Computed values

We ran r2SCAN+rVV10 shifted to the HSE06 gap on NH2TeF5 [P21] and found that its onset of direct absorption at 1 per μm is 4.83 eV, its theoretical onset above band gap is 0.20 eV, its onset of direct absorption at 10 per μm is 5.49 eV, its direct absorption at 589 nm is 0.00 per μm and its efficiency of an ideal solar cell 0.5 μm thick by direct absorption is 0.0 %.